DFT results

compound	space group	system	functional	remark	result
monoclinic Ta10C9(1 1 1) slab	C2/m	-	r2SCAN	-	WF 3.8 eV
hexagonal Sn8Co	P-62m	-	r2SCAN+rVV10	-	shear modulus G 9 GPa; tensile modulus 25 GPa
triclinic TcY6CaSi8O28(-2 2 1) slab	P1	-	r2SCAN	may be polar	surface energy 1.2 J/m^2
monoclinic AlGaP12N22	Pm	-	r2SCAN	-	r2SCAN electronic dielectric constant 4.61
monoclinic NiBF5	C2/c	-	r2SCAN+U+rVV10	-	net magnetization 0.0 Bohr magnetons per atom
hexagonal CoY3Si4	P-62c	-	r2SCAN	-	theoretical E_gap 0.0 eV
tetragonal Al2SiTe	I-42d	-	HSE06+D3	-	atomic volume 25 Å3/atom
monoclinic Ti20Sc4N13	C2/m	-	r2SCAN	-	atomic volume 12 Å3/atom
Tb4Y6Te15	C2/m	-	r2SCAN+D4	-	atomic volume 35 Å3/atom
orthorhombic VTaO5	Pnma	start: r²SCAN	G₀W₀@r2SCAN	-	minimum direct G0W0 band gap (r2SCAN starting point) 4.36 eV; G₀W₀/r²SCAN gap difference Eg(direct) − Eg(fundamental) 0.09 eV
Th2Ir2Pt4Ga	C2/m	(001) surface	RPBE	-	H adsorption energy (RPBE) -0.23 eV; CH3 adsorption energy using the revised PBE functional of Hammer, Hansen and Nørskov 1.19 eV; ΔE_H* − ΔE_CH3* from RPBE -1.43 eV
orthorhombic SnGaZnAs3(0 1 0) slab	Imm2	-	r2SCAN+rVV10	-	surface energy 0.8 J/m^2
rhombohedral Al4Pt3Ni	R3	-	r2SCAN	-	shear modulus G 84 GPa; tensile modulus 221 GPa
tetragonal ZnLiKGeP4	I-4	-	r2SCAN+rVV10, for its lowest face	-	E_surf 0.42 J/m^2
trigonal Zr2Sc3KS6	P-3m1	-	r2SCAN	-	shear modulus G 47 GPa; tensile modulus 119 GPa
monoclinic SnZn8Cd4Mg3Se16	Pm	-	HSEsol	-	theoretical E_gap 1.0 eV